DFT results

| Formula | Space group | lab value | Functional | Result |
|---|---|---|---|---|
| Sr2CdSi | Amm2, No. 38 | - | r²SCAN | density of states within about 0.4 eV of the Fermi energy 0.655 states/eV per atom |
| chalcopyrite copper indium diselenide | - | a = 5.785, c = 11.57 Å (chalcopyrite, 298 K), density 5.75 g/cm³ | r²SCAN | cell length a 5.804 angstrom; cell length c 11.67 angstrom; mass density 5.681 g/cm^3; mean NN distance 2.472 angstrom; average bond length from Se to its 4 closest atoms 2.522 angstrom |